DFT results

- amorphous InGaZnO4 of low density (4.75 g/cm³), In atom (bonded to 5 O; 3.73 Å from the defect) at interstitial H (charge -1; as H on metal; nearest metals Ga at 1.6 Å, In at 2.6 Å, Zn at 2.7 Å, In at 3.4 Å and Ga at 3.6 Å): LAK on r2SCAN geometries (remark: such values missed their lab check, which had only other elements; a learned potential made the glass; usually not the lowest form at this charge) ¹¹⁵In nuclear quadrupole coupling constant (C_Q) -158 MHz